{"formula": "α-cristobalite SiO2(101) with 4.9 Si-CH3 per nm²", "case": "etch step (*O)3Si(CH3) + HF(g) + NH3(g) → (*O)2SiF(CH3) + *OH + NH3(g) (HF breaking the Si-O back bond, with NH3 as the proton's relay), 1.63 nm² cell", "xc": "RPBE//r²SCAN+rVV10", "remark": "not checked against measurements", "co-adsorption energy of both molecules before reaction (negative if bound) [eV]": -0.47, "reaction energy (from the separated reactants to the separated products) [eV]": 0.31, "reaction energy (from the separated reactants to the separated products, at the best site found) [eV]": -0.07, "reaction energy (from the separated reactants to the adsorbed products, before desorption) [eV]": 0.77}
{"formula": "β-Si3N4(0001) with 6.0 NH2 and 6.0 NH per nm²", "case": "etch step (*N)SiF3 + HF(g) + HF(g) → *NH + HF(g) + SiF4(g) (HF breaking the last Si-N back bond, with a second HF as the proton's relay; once the site has reacted with 2 HF; the site also has a dative bond), 1.50 nm² cell", "xc": "r²SCAN+rVV10", "remark": "not checked against measurements; a proton is already shared or passed in the adsorbed state; other bonds change too; the reference surface relaxed to a lower form", "co-adsorption energy of both molecules before reaction (negative if bound) [eV]": -1.73}
{"formula": "Si0.5Ge0.5(100) with coadsorbed OH (on every dimer Si) and H (on every dimer Ge) in an alternating-side pattern along the row", "case": "etch step (*GeH)(*Si)2Si(OH) + HF(g) + HF(g) → (*GeH)(*Si)SiF(OH) + *SiH + HF(g) (HF breaking the Si-Si back bond, with a second HF as the proton's relay), Si site, nearest neighbors before the step: O 1.66 Å, Si 2.35 Å, Si 2.36 Å, Ge 2.47 Å, bond broken: 2.35 Å, cell area: 1.22 nm²", "xc": "RPBE//r²SCAN+rVV10", "remark": "not checked against measurements; one random arrangement of the alloy", "co-adsorption energy of both molecules before reaction (negative if bound) [eV]": -0.68, "reaction energy (from the separated reactants to the separated products) [eV]": -0.09, "reaction energy (from the separated reactants to the separated products, at the best site found) [eV]": -0.52, "reaction energy (from the separated reactants to the adsorbed products, before desorption) [eV]": -0.24}